Computed values

We ran rev-vdW-DF2 on adsorbed layer of N atoms on Co/Si-terminated CoSi$_2$(110) (cell cross-section 1.21 nm^2) (remark: not checked against measurements; the surface itself rearranges; at best metastable in rev-vdW-DF2; may be far too high, as forms that rebuild the surface were set aside) and found that its average formation energy per adsorbate with respect to N$_2$ gas, 10.7 adsorbates/nm² is -0.51 eV. When the (110) facet of RhAl, Al/Rh-terminated, with adsorbed N(CH$_3$)$_2$ (cell cross-section 1.01 nm^2) is calculated with rev-vdW-DF2 (remark: not checked against measurements; the surface itself rearranges; a forced packing, past saturation), the mean formation energy per adsorbate at 6.9 per nm², referenced to CH$_4$(g), NH$_3$(g) and H$_2$(g) is 2.59 eV. When a layer of atomically adsorbed iodine on the (010) face of NiSi terminated by Ni and Si (indexed with b < a < c) (cell cross-section 1.16 nm^2) is calculated with RPBE//rev-vdW-DF2 (remark: not checked against measurements), the average formation energy per adsorbate with respect to I2 gas, 6.1 adsorbates/nm² is -0.96 eV, the average formation energy per adsorbate with respect to I2 gas, 6.9 adsorbates/nm² is -0.79 eV and the average formation energy per adsorbate with respect to I2 gas, 7.8 adsorbates/nm² is -0.69 eV. We ran RPBE//rev-vdW-DF2 on NH on Ni(111) (cell cross-section 0.85 nm^2) (remark: not checked against measurements; the surface itself rearranges; at best metastable in rev-vdW-DF2) and found that its ΔE$_f$ per adsorbate at 15.3 nm^-2 vs. NH$_3$(g) and H$_2$(g), mean is 1.41 eV. We ran r2SCAN+rVV10//rev-vdW-DF2 on an atomic hydrogen overlayer on the silicon-terminated (210) face of TiSi (unit cell with b < c < a) (cell cross-section 0.97 nm^2) (remark: not checked against measurements) and found that its average formation energy per adsorbate with respect to H$_2$ gas, 14.4 adsorbates/nm² is -0.15 eV, its average formation energy per adsorbate with respect to H$_2$ gas, 16.4 adsorbates/nm² is -0.13 eV, its average formation energy per adsorbate with respect to H$_2$ gas, 20.5 adsorbates/nm² is -0.10 eV and its average formation energy per adsorbate with respect to H$_2$ gas, 23.6 adsorbates/nm² is -0.09 eV. We ran optB88-vdW//rev-vdW-DF2 on Me-amd-covered Al/Sc-terminated Al$_3$Sc(111) (2.03 nm² cell, Me-amd: N,N'-dimethylacetamidinate) (remark: not checked against measurements) and found that its mean formation energy per adsorbate at 0.5 per nm², referenced to CH$_4$(g), NH$_3$(g) and H$_2$(g) is 2.53 eV, its mean formation energy per adsorbate at 1.0 per nm², referenced to CH$_4$(g), NH$_3$(g) and H$_2$(g) is 2.52 eV, its mean formation energy per adsorbate at 1.5 per nm², referenced to CH$_4$(g), NH$_3$(g) and H$_2$(g) is 2.49 eV, its mean formation energy per adsorbate at 2.0 per nm², referenced to CH$_4$(g), NH$_3$(g) and H$_2$(g) is 2.52 eV, its mean formation energy per adsorbate at 2.5 per nm², referenced to CH$_4$(g), NH$_3$(g) and H$_2$(g) is 2.64 eV and its mean formation energy per adsorbate at 3.0 per nm², referenced to CH$_4$(g), NH$_3$(g) and H$_2$(g) is 2.70 eV. We ran r2SCAN+rVV10//rev-vdW-DF2 on the (110) facet of NiAl, Al/Ni-terminated, with adsorbed OH (cell cross-section 0.94 nm^2) (remark: not checked against measurements; the surface itself rearranges) and found that its ΔE$_f$ per adsorbate at 12.8 nm^-2 vs. H$_2$O(g) and H$_2$(g), mean is -1.00 eV and its ΔE$_f$ per adsorbate at 14.9 nm^-2 vs. H$_2$O(g) and H$_2$(g), mean is -0.97 eV. When an adlayer of atomic I on Si-terminated C54-TiSi2(111) (1.36 nm² cell) is calculated with RPBE//rev-vdW-DF2 (remark: not checked against measurements), the average formation energy per adsorbate with respect to I2 gas, 0.7 adsorbates/nm² is -0.97 eV, the average formation energy per adsorbate with respect to I2 gas, 2.2 adsorbates/nm² is -0.90 eV, the average formation energy per adsorbate with respect to I2 gas, 3.7 adsorbates/nm² is -0.94 eV, the average formation energy per adsorbate with respect to I2 gas, 4.4 adsorbates/nm² is -0.93 eV, the average formation energy per adsorbate with respect to I2 gas, 5.1 adsorbates/nm² is -0.81 eV and the average formation energy per adsorbate with respect to I2 gas, 5.9 adsorbates/nm² is -0.75 eV. When an adlayer of CN on Al-terminated γ-TiAl(110) (1.37 nm² cell) is calculated with r2SCAN+rVV10//rev-vdW-DF2 (remark: not checked against measurements; the surface itself rearranges; the slab's lower magnetic state isn't used), the mean formation energy per adsorbate at 4.4 per nm², referenced to CH$_4$(g), NH$_3$(g) and H$_2$(g) is 1.58 eV and the mean formation energy per adsorbate at 8.8 per nm², referenced to CH$_4$(g), NH$_3$(g) and H$_2$(g) is 1.67 eV. When a layer of atomic bromine adsorbed on the β-Mo$_2$N(001) face terminated by both molybdenum and nitrogen (cell cross-section 1.08 nm^2) is calculated with optB88-vdW//rev-vdW-DF2 (remark: not checked against measurements), the average formation energy per adsorbate with respect to Br$_2$ gas, 8.3 adsorbates/nm² is -2.13 eV, the average formation energy per adsorbate with respect to Br$_2$ gas, 9.3 adsorbates/nm² is -2.02 eV and the average formation energy per adsorbate with respect to Br$_2$ gas, 11.1 adsorbates/nm² is -1.58 eV. We ran optB88-vdW//rev-vdW-DF2 on SiCl on Pt(111) (cell cross-section 1.29 nm^2) (remark: the surface itself rearranges) and found that its mean formation energy per adsorbate at 4.7 per nm², referenced to SiH$_4$(g), HCl(g) and H$_2$(g) is -3.05 eV and its mean formation energy per adsorbate at 7.8 per nm², referenced to SiH$_4$(g), HCl(g) and H$_2$(g) is -2.73 eV. We ran rev-vdW-DF2 on SiF adlayer on Si-terminated NiSi$_2$(111) (cell cross-section 1.15 nm^2) (remark: not checked against measurements) and found that its mean formation energy per adsorbate at 0.9 per nm², referenced to HF(g), SiH$_4$(g) and H$_2$(g) is -1.03 eV, its mean formation energy per adsorbate at 5.2 per nm², referenced to HF(g), SiH$_4$(g) and H$_2$(g) is -1.51 eV, its mean formation energy per adsorbate at 7.8 per nm², referenced to HF(g), SiH$_4$(g) and H$_2$(g) is -1.31 eV, its mean formation energy per adsorbate at 10.4 per nm², referenced to HF(g), SiH$_4$(g) and H$_2$(g) is -1.23 eV and its mean formation energy per adsorbate at 12.2 per nm², referenced to HF(g), SiH$_4$(g) and H$_2$(g) is -1.06 eV.